Simulation summary

At the r2SCAN+rVV10 level, the ZnO(10-10)/CaO(100) interface shows a work of separation of 1.16 J/m², a shortest distance across of 2.05 Å and an interface dipole of 1.59 eV.

At the r2SCAN+rVV10 level, Fm-3m NaF(100) on Pbca HfO2(010) shows a work of separation of 0.826 J/m², a shortest distance across of 2.06 Å and an interface dipole of -2.83 eV.

According to r2SCAN+rVV10, Im-3m Li(111) on P-31c Ti6O(0001) has a work of separation of 2.13 J/m², a shortest distance across of 1.92 Å and a contact potential of -1.24 eV.

According to r2SCAN+rVV10, F-43m AlP(110) on I41/amd TiO2(112), fit 2 has a work of separation of 1.05 J/m², a shortest distance across of 1.69 Å and an interface dipole of -0.335 eV.